Within HSE06 on r2SCAN geometries, an In atom (bonded to 6 O; 3.52 Å from the defect) at interstitial H (charge -1; as H on metal; nearest metals Zn at 1.7 Å, Zn at 1.7 Å, Ga at 2.2 Å, In at 2.8 Å and In at 3.0 Å) in amorphous-phase InGaZnO$_4$ (remark: such values missed their lab check, which had only other elements; a learned potential made the glass; usually not the lowest form at this charge; the sign means little, as η is near 1) is found to have a ¹¹⁵In nuclear quadrupole coupling constant (C_Q) of 113 MHz.